r²SCAN predicts that a Si₂Ge≡Ge• centre near the SiO2/relaxed Si0.5Ge0.5(001) interface (0.9 Å into the Si0.5Ge0.5 from interface 1, total charge 0, reaction: Ge-H → H in one of that atom's back bonds) (remark: one path at one site in one model; the products have a lower arrangement; only H's modes are counted, with one too many at the saddle; the same calculation in HSE06 missed its lab check) has a zero-point correction to the forward barrier (with hydrogen) of -0.031 eV, a zero-point correction to the forward barrier (with deuterium) of -0.022 eV, a zero-point correction to the reverse barrier (with hydrogen) of 0.010 eV, a zero-point correction to the reverse barrier (with deuterium) of 0.007 eV, a zero-point correction to the reaction energy (with hydrogen) of -0.042 eV and a zero-point correction to the reaction energy (with deuterium) of -0.029 eV.